Simulation summary

Within r2SCAN+rVV10, GaBr3 adsorbed on bare Cu(111) (coverage 1.14 per nm², intact) (remark: at best metastable, as a reacted form is lower in r2SCAN+rVV10) is found to have a d_min(Br_ads-Cu_surf) of 2.65 Å, a d_min(Ga_ads-Cu_surf) of 2.48 Å and a largest change in Br-Ga bond length on adsorption of 0.203 Å.